| compound | symmetry | case | theory | quadrupole coupling eQVzz/h of ²⁷Al [MHz] | net spin on the atom (in its Voronoi cell) [electrons] |
|---|---|---|---|---|---|
| α-Al2O3 | R-3c | La on Al's site next to a vacancy of O, charge -1, spin 1/2, about C1 symmetry, nucleus: Al with 5 O at 1.82 to 2.06 Å, 2.76 Å from the atom with the most spin | DD-PBE0 on HSE06 geometries | -11.5 | 0.297 |